* orthorhombic HgLi₂GeS₂Se₂ (Fmm2, #42), (001)-plane biaxial strain: -2%: r2SCAN (remark: doubtful) hole effective mass mh* harmonically averaged over directions 1.007 mₑ
* trigonal Sn₂BaTe₃ (P-3m1, #164), P3m1 atomic arrangement with 33% mixed pairs: LDA hole effective mass mh* harmonically averaged over directions 0.219 mₑ
* trigonal Zn₂TlCsP₂ (P-3m1, #164): MS-B86bl hole effective mass mh* harmonically averaged over directions 0.206 mₑ
* monoclinic Al₂Ga₄P₃As₃ (Pm, #6), +3.6% uniaxial strain parallel to [100]: r2SCAN+D3(BJ) hole effective mass mh* harmonically averaged over directions 0.203 mₑ
* C6H3Br3 (C2/c): rVV10 hole effective mass mh* harmonically averaged over directions 1.403 mₑ
* ZrPtS4 (P2/m), +1% biaxial strain in the (100) plane: LDA (remark: doubtful) hole effective mass mh* harmonically averaged over directions 0.644 mₑ
* monoclinic Si₂H₂Cl₄ (P2₁/c, #14), +1.5% strain along [001], no Poisson relaxation: HSE06 (remark: doubtful) hole effective mass mh* harmonically averaged over directions 7.207 mₑ
* trigonal GeSb₄S₇ (P-3m1, #164), (0001)-plane biaxial strain: +0.75%: r2SCAN+rVV10 (remark: doubtful) hole effective mass mh* harmonically averaged over directions 0.396 mₑ
* rhombohedral Bi₂PbS₄ (R-3m, #166): rev-vdW-DF2 hole effective mass mh* harmonically averaged over directions 0.439 mₑ, GH 23.76 GPa, E_VRH 58.96 GPa, C11 90.46 GPa, C12 25.78 GPa
* orthorhombic Mg₅TeSe₄ (Immm, #71), (100)-plane biaxial strain: +1%: PBEsol hole effective mass mh* harmonically averaged over directions 0.410 mₑ, energy relative to the unstrained structure 1.644 meV atom⁻¹, average in-plane normal stress (+ tensile, − compressive) 1.264 GPa
* tetragonal CaSbNO₂ (I4/mcm, #140): LAK hole effective mass mh* harmonically averaged over directions 2.415 mₑ
* trigonal SiGeC₂ (P3m1, #156): r2SCAN hole effective mass mh* harmonically averaged over directions 0.549 mₑ
* monoclinic Ga₅N₂P₂As (C2, #5), atomic ordering with C2 symmetry: r2SCAN hole effective mass mh* harmonically averaged over directions 0.235 mₑ, total energy with respect to the Imm2-ordered phase -2.059 meV atom⁻¹
* monoclinic GeSi₁₃ (Cm, #8), +1.6% uniaxial strain parallel to [010]: r2SCAN hole effective mass mh* harmonically averaged over directions 0.226 mₑ, energy relative to the unstrained structure 2.722 meV atom⁻¹, uniaxial tensile stress (negative in compression) 2.677 GPa
* orthorhombic AgC₂N₃ (Pnma, #62), (100)-plane biaxial strain: +2.4%: r2SCAN (remark: doubtful) hole effective mass mh* harmonically averaged over directions 1.264 mₑ
* C14H8N2 (P21), at 1.5 GPa: LDA (remark: doubtful: this method may have relaxed the cell to another structure than the given one) hole effective mass mh* harmonically averaged over directions 2.195 mₑ
* monoclinic C₂₈H₁₆N₂ (C2/c, #15), +2.4% [010]/[001] shear strain: r2SCAN+D3(BJ) (remark: doubtful) hole effective mass mh* harmonically averaged over directions 4.926 mₑ
* triclinic C₁₀H₁₂N₄O₅Te (P1, #1): r2SCAN+D3(BJ) (remark: doubtful) hole effective mass mh* harmonically averaged over directions 4.253 mₑ
* trigonal Mg₆Cd₂S₅Te₃ (P3m1, #156), (0001)-plane biaxial strain: -1%: TASK hole effective mass mh* harmonically averaged over directions 0.413 mₑ
* Mo2S2SeTe (P3m1), -3% biaxial strain in the (0001) plane: LDA (VWN) hole effective mass mh* harmonically averaged over directions 1.614 mₑ
* rhombohedral Al₄ZnSb₄Te (R3m, #160): PBEsol hole effective mass mh* harmonically averaged over directions 0.198 mₑ
* Al7N2P5 (I-4m2), on the lattice of Ga7N2P5: r2SCAN (remark: doubtful) hole effective mass mh* harmonically averaged over directions 0.400 mₑ
* cubic AlN (Fm-3m, #225), -1% uniaxial strain parallel to [110]: SCAN+rVV10 hole effective mass mh* harmonically averaged over directions 0.581 mₑ, energy relative to the unstrained structure 1.676 meV atom⁻¹, uniaxial tensile stress (negative in compression) -6.210 GPa
* triclinic Al₂In₂Cu₄S₆TeSe (P1, #1), at 1 GPa: r2SCAN hole effective mass mh* harmonically averaged over directions 0.484 mₑ
* monoclinic InSc₅N₆ (P2/m, #10): r2SCAN hole effective mass mh* harmonically averaged over directions 0.473 mₑ
* chalcopyrite SnCdP₂, (100)-plane biaxial strain: +2%: TASK hole effective mass mh* harmonically averaged over directions 0.212 mₑ
* monoclinic C₆H₄BCl₃N₂S (C2/m, #12): r2SCAN+D3(BJ)+SOC (remark: doubtful) hole effective mass mh* harmonically averaged over directions 2.478 mₑ
* Pb7S5SeTe (R3m): r2SCAN (remark: doubtful) hole effective mass mh* harmonically averaged over directions 0.157 mₑ
* rhombohedral Sb₆MoO₁₂ (R-3, #148): MS-B86bl (remark: doubtful) hole effective mass mh* harmonically averaged over directions 1.272 mₑ
* orthorhombic ZnPb₂S₂Se (Cmc2₁, #36): r2SCAN hole effective mass mh* harmonically averaged over directions 0.765 mₑ
* orthorhombic In₆S₂OSe₆ (Imm2, #44): PBEsol (remark: doubtful) hole effective mass mh* harmonically averaged over directions 0.465 mₑ
* cubic HgTlF₃ (Pm-3m, #221): PBEsol (remark: doubtful) hole effective mass mh* harmonically averaged over directions 0.817 mₑ